Computed values

Calculations on In0.25Ga0.75N/In0.0625Al0.25Ga0.6875N on GaN(10−10) with HSE06+SOC (remark: this method failed a lab check: barrier for holes) yield a band offset VBM(first layer) − VBM(second layer) of 0.341 eV. With r²SCAN+rVV10 with HSE06 band edges, we obtain for PtSeS on ZrSeS (remark: this method failed a lab check: barrier for holes) a band offset VBM(bottom layer) − VBM(top layer) of 0.467 eV. With r2SCAN meta-GGA, we obtain for NiTa on amorphous HfO2 (remark: a learned potential made the glass) a work function of the separated electrode of 4.19 eV and a work of separation W_sep without relaxation of 2.97 J m⁻². Calculations on NaF(001) with a Ti(0001) overlayer with r²SCAN+rVV10 (remark: this method failed a lab check: a work of adhesion's change between two substrates) yield an ideal work of separation (W_sep) of 0.710 J m⁻², a W_ad (capped at 2γ_metal) of 0.714 J m⁻² and a contact angle θ of 135 °. With r²SCAN+rVV10, we obtain for TiN(001) on LaOBr(001) (matlockite structure) a separation between the metal and substrate slabs of 3.15 Å. With r²SCAN+rVV10, we obtain for cubic CaS(100) covered by face-centered cubic Pd(100) (remark: this method failed a lab check: work of separation) a separation work of 1.54 J m⁻². Calculations on cubic TiN(100) covered by cubic YSb(100), coincidence cell 2 with r²SCAN+rVV10 yield a separation work of 0.879 J m⁻², a smallest cross-interface atomic separation of 2.60 Å and a work function of the film minus that of the substrate of 1.24 eV. Calculations on KBr(001) with a Cu(111) overlayer with r²SCAN+rVV10 (remark: this method failed a lab check: a work of adhesion's change between two substrates) yield an ideal work of separation (W_sep) of 0.440 J m⁻², a W_ad (capped at 2γ_metal) of 0.438 J m⁻² and a contact angle θ of 140 °. With r²SCAN+rVV10 with HSE06 band edges, we obtain for a film of face-centered cubic Pt(100) on cubic KMgF₃(100) (remark: this method failed a lab check: a barrier's change between two metals on one substrate) an n-type SBH of 5.24 eV and a p-type SBH of 4.56 eV. Calculations on a film of orthorhombic MoP₂(010) on zircon GdVO₄(110) with r²SCAN+rVV10 with HSE06 band edges (remark: this method failed a lab check: a barrier's change between two metals on one substrate; 4f levels left out) yield an n-type SBH of 0.420 eV and a p-type SBH of 4.04 eV. Calculations on Fm-3m Co(111) on Fm-3m CoSi2(111) with r²SCAN+rVV10 yield a separation work of 3.87 J m⁻², a smallest cross-interface atomic separation of 2.22 Å and a work function of the film minus that of the substrate of 0.0118 eV. Calculations on Sc4SbTe4 [C2/m] with r²SCAN+rVV10 yield a bulk modulus of 51 GPa.